First-principles data

Cr2MnTa (F-43m), -1.2% isotropic strain within the (111) plane | rSCAN | N(E) within ~0.2 eV of E_F: 0.511 states/eV per atom | Fermi velocity averaged over the Fermi surface: 2.560 10⁵ m/s
CaSeTeY (R3m) | rev-vdW-DF2 | N(E) within ~0.2 eV of E_F: 0.403 states/eV per atom | Fermi velocity averaged over the Fermi surface: 5.659 10⁵ m/s
AuSc2Zn (Fm-3m) | r²SCAN | N(E) within ~0.2 eV of E_F: 0.580 states/eV per atom | Fermi velocity averaged over the Fermi surface: 4.827 10⁵ m/s | direction-averaged Drude plasma frequency: 4.908 eV | direction-averaged resistivity scaling figure of merit (ρ_0λ): 11.17 10⁻¹⁶ Ω m²
Ag2Ca3Pd (P4/mmm) | WC (remark: doubtful) | N(E) within ~0.2 eV of E_F: 0.516 states/eV per atom
Mo2W7 (P-3m1), in the unit cell of Ti2W7 | LDA | N(E) within ~0.2 eV of E_F: 0.512 states/eV per atom
Ag4TeSe5 (I4/m) | WC | N(E) within ~0.2 eV of E_F: 0.447 states/eV per atom
MoNW (P4/nmm), in the unit cell of VMoN | PBEsol | N(E) within ~0.2 eV of E_F: 0.458 states/eV per atom
S4Sc2Ti (Cmmm) | rVV10 | N(E) within ~0.2 eV of E_F: 0.713 states/eV per atom
Sc2Zn2Zr (I4/mmm) | WC | N(E) within ~0.2 eV of E_F: 0.951 states/eV per atom
AtHg (F-43m), in the unit cell of AgAt | TASK | N(E) within ~0.2 eV of E_F: 0.540 states/eV per atom | Fermi velocity averaged over the Fermi surface: 5.313 10⁵ m/s
AgCu3 (Cmmm) | LDA | N(E) within ~0.2 eV of E_F: 0.284 states/eV per atom | Fermi velocity averaged over the Fermi surface: 9.940 10⁵ m/s
AlTe (Fm-3m), +0.75% axial strain in the [001] direction | HSE06 | N(E) within ~0.2 eV of E_F: 0.423 states/eV per atom | Fermi velocity averaged over the Fermi surface: 10.03 10⁵ m/s | strain-induced change in total energy: 0.498 meV/atom | uniaxial stress (+ tensile, − compressive): 0.655 GPa
PdAl2 (P-62m) | rSCAN | N(E) within ~0.2 eV of E_F: 0.315 states/eV per atom
AgNi4Sn (F-43m) | r²SCAN | N(E) within ~0.2 eV of E_F: 1.029 states/eV per atom | Hill shear modulus: 41.74 GPa | VRH Young's modulus: 115.4 GPa | stiffness matrix element C11: 209.8 GPa | stiffness matrix element C12: 139.8 GPa | stiffness matrix element C44: 46.99 GPa
Ga4InRhY (P4/mmm) | AM05+SOC | N(E) within ~0.2 eV of E_F: 0.278 states/eV per atom
Cr2Pt3 (I4/mmm) | r²SCAN+SOC | N(E) within ~0.2 eV of E_F: 1.000 states/eV per atom | largest on-site spin moment: 2.687 μB | maximum absolute m_orb over all atomic sites: 0.058 μB
AgBiIn2Sn (P3m1) | r²SCAN | N(E) within ~0.2 eV of E_F: 0.442 states/eV per atom
AsGa2InSb2 (P3m1), -1.2% isotropic strain within the (0001) plane | MS2 | N(E) within ~0.2 eV of E_F: 0.067 states/eV per atom
ordered Mg0.25Cd0.5Zn0.25 (Fm-3m) | LDA | N(E) within ~0.2 eV of E_F: 0.302 states/eV per atom | Fermi velocity averaged over the Fermi surface: 13.98 10⁵ m/s
CSiSn (P-3m1), +1.5% axial strain in the [1-100] direction | revTPSS | N(E) within ~0.2 eV of E_F: 0.138 states/eV per atom
quaternary Heusler CoMnNiSn (F-43m), +1% (001) biaxial strain, out-of-plane dimension fixed | AM05 | N(E) within ~0.2 eV of E_F: 0.873 states/eV per atom | Fermi velocity averaged over the Fermi surface: 3.241 10⁵ m/s | spin polarization P close to the Fermi level: -44.34 % | largest on-site spin moment: 3.354 μB | strain-induced change in total energy: 2.767 meV/atom | direction-averaged in-plane stress σ_ip (positive for tension): 3.233 GPa
Au2CuSnSr (I-4m2) | r²SCAN | N(E) within ~0.2 eV of E_F: 0.387 states/eV per atom | direction-averaged Drude plasma frequency: 5.141 eV | unscreened plasma energy in the basal plane: 5.627 eV | free-carrier plasma energy in the c direction: 3.995 eV | direction-averaged resistivity scaling figure of merit (ρ_0λ): 15.20 10⁻¹⁶ Ω m² | resistivity–mean free path product in the basal plane: 12.88 10⁻¹⁶ Ω m²
InPbSb (P6_3mc) | r²SCAN (remark: doubtful) | N(E) within ~0.2 eV of E_F: 0.301 states/eV per atom
ordered Zr0.5Hf0.5V2 (F-43m) | HSE06 | N(E) within ~0.2 eV of E_F: 1.667 states/eV per atom
SeTaTe3Zr (P3m1), +1% (0001) biaxial strain, out-of-plane dimension fixed | vdW-DF3-opt2 | N(E) within ~0.2 eV of E_F: 0.531 states/eV per atom | strain-induced change in total energy: 1.574 meV/atom | direction-averaged in-plane stress σ_ip (positive for tension): 1.062 GPa
Mg2PtZn (Fm-3m) | WC | N(E) within ~0.2 eV of E_F: 0.301 states/eV per atom | Fermi velocity averaged over the Fermi surface: 10.83 10⁵ m/s
VTi2SiC4 (P3m1), -1.5% uniaxial strain along [11-20], other dimensions held | HSE12s | N(E) within ~0.2 eV of E_F: 0.196 states/eV per atom | strain-induced change in total energy: 2.969 meV/atom | uniaxial stress (+ tensile, − compressive): -5.460 GPa
CuPt2W (Pmmm) | LDA | N(E) within ~0.2 eV of E_F: 0.676 states/eV per atom | Fermi velocity averaged over the Fermi surface: 4.600 10⁵ m/s
GaMgNi (I4mm) | r²SCAN | N(E) within ~0.2 eV of E_F: 0.361 states/eV per atom | Fermi velocity averaged over the Fermi surface: 6.132 10⁵ m/s | Hill shear modulus: 48.62 GPa | VRH Young's modulus: 123.7 GPa | stiffness matrix element C11: 133.8 GPa | stiffness matrix element C12: 91.94 GPa
rutile-type IrO2, -2.4% isotropic strain within the (110) plane | r²SCAN | N(E) within ~0.2 eV of E_F: 0.455 states/eV per atom | direction-averaged Drude plasma frequency: 3.945 eV | direction-averaged resistivity scaling figure of merit (ρ_0λ): 12.02 10⁻¹⁶ Ω m² | strain-induced change in total energy: 30.11 meV/atom | direction-averaged in-plane stress σ_ip (positive for tension): -19.77 GPa
TaW2Mo (Imm2) | HSE06 | N(E) within ~0.2 eV of E_F: 0.298 states/eV per atom | Fermi velocity averaged over the Fermi surface: 8.864 10⁵ m/s
L12 CrNi3 | SCAN+rVV10 | N(E) within ~0.2 eV of E_F: 1.009 states/eV per atom | Fermi velocity averaged over the Fermi surface: 2.308 10⁵ m/s | spin polarization P close to the Fermi level: 72.71 % | largest on-site spin moment: 2.737 μB